First-principles data

crystal	space group	functional	result
TaNbIr<sub>6</sub>	P4/mmm	DFT-r2SCAN	worst-axis ρ<sub>0λ</sub> 14.4 ×10⁻¹⁶ Ω m²
Ag<sub>2</sub>Au<sub>7</sub>Zn<sub>2</sub>	P-1	DFT-r2SCAN	Ag 4d electron count per atom (filled states) 9.9; occupied Ag 4d band centre relative to E<sub>F</sub> -4.87 eV; Au 5d electron count per atom (filled states) 9.8; occupied Au 5d band centre relative to E<sub>F</sub> -4.44 eV; Zn 3d electron count per atom (filled states) 10; occupied Zn 3d band centre relative to E<sub>F</sub> -7.69 eV
Ti<sub>2</sub>Ni<sub>4</sub>Cu<sub>3</sub>	P-3m1	DFT-r2SCAN	NN Ni–Cu separation 2.47 angstrom; NN Ti–Ni separation 2.48 angstrom
Na<sub>6</sub>ZnF<sub>8</sub>	Fm-3m	DFT-r2SCAN	electron effective mass m<sub>n</sub>* (density of states) 0.58 m₀; effective density of states at the conduction band edge at 300 K 1.1e+19 cm⁻³; energy separation to the next conduction band 4.28 eV; valence-band hole effective mass 12 m₀; hole density-of-states effective mass 25 m₀; effective valence band density of states (300 K) 3.1e+21 cm⁻³